First-principles data

1. Rh2 Si1 (#62), exchange of a host Rh atom with a neighboring Rh vacancy, 2.8 Å jump with fractional vector -0.37, 0, 0.27, from the 4c Rh site whose nearest neighbor is Si at 2.47 Å to the 4c Rh site whose nearest neighbor is Si at 2.39 Å: LAK + a wind-force scattering model (remark: the same calculation in r2SCAN missed its lab check; its sign is often wrong in transition metals) electron-wind coefficient K = Z*_wind ρ for current along the jump (negative for a push along the electron flow) -133 μΩ·cm
2. Rh (Fm-3m), jump of one solute In atom into a neighboring Rh vacancy, 2.69 Å jump with fractional vector 0, 0.5, 0.5: RPBE + a wind-force scattering model (remark: the same calculation in r2SCAN missed its lab check; its sign is often wrong in transition metals) electron-wind coefficient K = Z*_wind ρ for current along the jump (negative for a push along the electron flow) 47 μΩ·cm
3. Al5 Mo1 (#167), exchange of a host Al atom with a neighboring Al vacancy, 2.71 Å jump with fractional vector 0.34, 0, 0.08, from the 12c Al site to the 18e Al site: LAK + a wind-force scattering model (remark: the same calculation in r2SCAN missed its lab check; the calculated sign isn't robust; its sign is often wrong in transition metals) electron-wind coefficient K = Z*_wind ρ for current along the jump (negative for a push along the electron flow) -17 μΩ·cm
4. hafnium disilicide (#63), exchange of a host Si atom with a neighboring Si vacancy, 2.39 Å jump with fractional vector 0, -0.11, -0.5, from the 4c Si site whose nearest neighbor is Si at 2.39 Å to an equivalent one: RPBE + a wind-force scattering model (remark: the same calculation in r2SCAN missed its lab check; the calculated sign isn't robust; its sign is often wrong in transition metals) electron-wind coefficient K = Z*_wind ρ for current along the jump (negative for a push along the electron flow) -24 μΩ·cm
5. elemental ruthenium (#194), migration of a substitutional Nb impurity atom into a neighboring V_Ru, 2.7 Å jump with fractional vector 1, 1, 0: LAK + a wind-force scattering model (remark: the same calculation in r2SCAN missed its lab check; its sign is often wrong in transition metals) electron-wind coefficient K = Z*_wind ρ for current along the jump (negative for a push along the electron flow) 119 μΩ·cm
6. hafnium monosilicide (#62), exchange of a host Si atom with a neighboring Si vacancy, 3.77 Å jump with fractional vector 0, 1, 0: r2SCAN + a wind-force scattering model (remark: this method missed its lab check; its sign is often wrong in transition metals) electron-wind coefficient K = Z*_wind ρ for current along the jump (negative for a push along the electron flow) 277 μΩ·cm
7. Ir (Fm-3m), jump of one solute In atom into a neighboring Ir vacancy, 2.72 Å jump with fractional vector 0, 0.5, 0.5: r2SCAN + a wind-force scattering model (remark: this method missed its lab check; its sign is often wrong in transition metals) electron-wind coefficient K = Z*_wind ρ for current along the jump (negative for a push along the electron flow) 46 μΩ·cm
8. PdSi (Pnma), jump of one host Pd atom into a neighboring Pd vacancy, 2.88 Å jump with fractional vector -0.5, 0, 0.12: PBEsol + a wind-force scattering model (remark: the same calculation in r2SCAN missed its lab check; its sign is often wrong in transition metals) electron-wind coefficient K = Z*_wind ρ for current along the jump (negative for a push along the electron flow) -169 μΩ·cm
9. pentamolybdenum trisilicide (#140), exchange of a host Mo atom with a neighboring Mo vacancy, 2.45 Å jump with fractional vector 0, 0, -0.5, from the 4b Mo site to an equivalent one: PBEsol + a wind-force scattering model (remark: the same calculation in r2SCAN missed its lab check; its sign is often wrong in transition metals) electron-wind coefficient K = Z*_wind ρ for current along the jump (negative for a push along the electron flow) -231 μΩ·cm
10. gold (#225), migration of a substitutional Ru impurity atom into a neighboring V_Au, 2.92 Å jump with fractional vector 0, 0.5, 0.5: r2SCAN + a wind-force scattering model (remark: this method missed its lab check; rough, as its electronic state may switch along the path; the functionals differ widely; not relaxed in its magnetic state; may depend on the cell's size) electron-wind coefficient K = Z*_wind ρ for current along the jump (negative for a push along the electron flow) -299 μΩ·cm
11. Mo (Im-3m), jump of one solute Sn atom into a neighboring Mo vacancy, 2.73 Å jump with fractional vector 0.5, 0.5, 0.5: r2SCAN + a wind-force scattering model (remark: this method missed its lab check; its sign is often wrong in transition metals) electron-wind coefficient K = Z*_wind ρ for current along the jump (negative for a push along the electron flow) 58 μΩ·cm
12. Al5 W1 (#182), exchange of a host Al atom with a neighboring Al vacancy, 2.75 Å jump with fractional vector 0.34, 0.34, 0.25, from the 2b Al site to the 6g Al site: LAK + a wind-force scattering model (remark: the same calculation in r2SCAN missed its lab check; the calculated sign isn't robust; its sign is often wrong in transition metals) electron-wind coefficient K = Z*_wind ρ for current along the jump (negative for a push along the electron flow) -18 μΩ·cm
13. Al1 Au1 (#11), exchange of a host Au atom with a neighboring Au vacancy, 3.1 Å jump with fractional vector -0.12, 0, -0.48, from the 2e Au site whose nearest neighbor is Al at 2.61 Å to the 2e Au site whose nearest neighbor is Al at 2.59 Å, cell with β = 92°: LAK + a wind-force scattering model (remark: the same calculation in r2SCAN missed its lab check) electron-wind coefficient K = Z*_wind ρ for current along the jump (negative for a push along the electron flow) -43 μΩ·cm
14. iridium monosilicide (#62), exchange of a host Ir atom with a neighboring Ir vacancy, 3.04 Å jump with fractional vector 0, -0.5, -0.41: RPBE + a wind-force scattering model (remark: the same calculation in r2SCAN missed its lab check; the crystal distorts easily, so it may depend on the cell; may depend on the cell's size; its sign is often wrong in transition metals) electron-wind coefficient K = Z*_wind ρ for current along the jump (negative for a push along the electron flow) 193 μΩ·cm
15. titanium disilicide (#70), exchange of a host Si atom with a neighboring Si vacancy, 2.79 Å jump with fractional vector 0.5, -0.18, 0, with a the shortest axis and c the longest: LAK + a wind-force scattering model (remark: the same calculation in r2SCAN missed its lab check; its sign is often wrong in transition metals) electron-wind coefficient K = Z*_wind ρ for current along the jump (negative for a push along the electron flow) -274 μΩ·cm
16. cobalt monosilicide (#198), exchange of a host Co atom with a neighboring Co vacancy, 2.7 Å jump with fractional vector 0.21, -0.29, 0.5: LAK + a wind-force scattering model (remark: the same calculation in r2SCAN missed its lab check; the scattering model may not suit this case; may be far off, as the crystal has few carriers; its sign is often wrong in transition metals) electron-wind coefficient K = Z*_wind ρ for current along the jump (negative for a push along the electron flow) -665 μΩ·cm
17. Al2 Y1 (#227), exchange of a host Y atom with a neighboring Y vacancy, 3.4 Å jump with fractional vector -0.25, 0.25, 0.25: r2SCAN + a wind-force scattering model (remark: this method missed its lab check; its sign is often wrong in transition metals) electron-wind coefficient K = Z*_wind ρ for current along the jump (negative for a push along the electron flow) -310 μΩ·cm
18. PtSi (Pnma), jump of one host Pt atom into a neighboring Pt vacancy, 2.9 Å jump with fractional vector 0.01, -0.5, -0.38: r2SCAN + a wind-force scattering model (remark: this method missed its lab check; the crystal distorts easily, so it may depend on the cell; its sign is often wrong in transition metals) electron-wind coefficient K = Z*_wind ρ for current along the jump (negative for a push along the electron flow) -275 μΩ·cm
19. copper (#225), migration of a substitutional Sb impurity atom into a neighboring V_Cu, 2.53 Å jump with fractional vector 0, 0.5, 0.5: LAK + a wind-force scattering model (remark: the same calculation in r2SCAN missed its lab check) electron-wind coefficient K = Z*_wind ρ for current along the jump (negative for a push along the electron flow) -386 μΩ·cm
20. moly disilicide (#139), exchange of a host Mo atom with a neighboring Mo vacancy, 3.2 Å jump with fractional vector 0, -1, 0: LAK + a wind-force scattering model (remark: the same calculation in r2SCAN missed its lab check; the scattering model may not suit this case; may be far off, as the crystal has few carriers; its sign is often wrong in transition metals) electron-wind coefficient K = Z*_wind ρ for current along the jump (negative for a push along the electron flow) -3029 μΩ·cm
21. yttrium monosilicide (#63), exchange of a host Si atom with a neighboring Si vacancy, 3.84 Å jump with fractional vector 0, 0, -1: r2SCAN + a wind-force scattering model (remark: this method missed its lab check; not relaxed in its magnetic state; its sign is often wrong in transition metals) electron-wind coefficient K = Z*_wind ρ for current along the jump (negative for a push along the electron flow) -170 μΩ·cm
22. aluminium (#225), vacancy-mediated jump of one V solute atom into an adjacent vacant Al site, 2.83 Å jump with fractional vector 0, 0.5, 0.5: r2SCAN + a wind-force scattering model (remark: this method missed its lab check; not relaxed in its magnetic state) electron-wind coefficient K = Z*_wind ρ for current along the jump (negative for a push along the electron flow) -817 μΩ·cm
23. lutetium monosilicide (#63), exchange of a host Lu atom with a neighboring Lu vacancy, 3.75 Å jump with fractional vector 0, 0, -1: LAK + a wind-force scattering model (remark: the same calculation in r2SCAN missed its lab check; its sign is often wrong in transition metals) electron-wind coefficient K = Z*_wind ρ for current along the jump (negative for a push along the electron flow) -217 μΩ·cm
24. titanium monoaluminide (#123), exchange of a host Ti atom with a neighboring Ti vacancy, 2.81 Å jump with fractional vector 1, 0, 0: r2SCAN + a wind-force scattering model (remark: this method missed its lab check; the scattering model may not suit this case; rough, as the atom's moment jumps along the path; rough, as its electronic state may switch along the path; not relaxed in its magnetic state; its sign is often wrong in transition metals) electron-wind coefficient K = Z*_wind ρ for current along the jump (negative for a push along the electron flow) -57 μΩ·cm